DFT results

Task: estimate the BEEF-vdW on rev-vdW-DF2 geometries result for an ordered monolayer of the thiol C12H23F3S (R-SH → RS* + H*, R = 12,12,12-trifluorododecyl, H* on a surface anion) on bare α-Al2O3(0001) (remark: this kind of calculation missed its lab check; at one density or more, includes a rearrangement of the surface; at one density or more, a surface atom has sunk, which raises the work function, and another form may be as low).
Answer: packing density with the lowest energy per molecule (out of 2.56, 3.41 and 3.83) 3.41 molecules/nm²

Task: estimate the rev-vdW-DF2 result for an ordered monolayer of the phosphonic acid C18H39O3P (R-PO(OH)2 → RPO3* + H2, R = octadecyl) on bare Cu(100) (remark: this kind of calculation missed its lab check).
Answer: packing density with the lowest energy per molecule (out of 3.94, 4.51 and 5.26) 3.94 molecules/nm²

Q: What does optB88-vdW on rev-vdW-DF2 geometries give for an ordered monolayer of the sulfonic acid C4H10O3S (R-SO3H → RSO3* + H*, R = butyl, H* on a surface anion) on unmodified HfO2(001) in the monoclinic phase (remark: this kind of calculation missed its lab check; at one density or more, includes a rearrangement of the surface)?
A: The packing density with the lowest energy per molecule (out of 2.53 and 3.79) is 2.53 molecules/nm².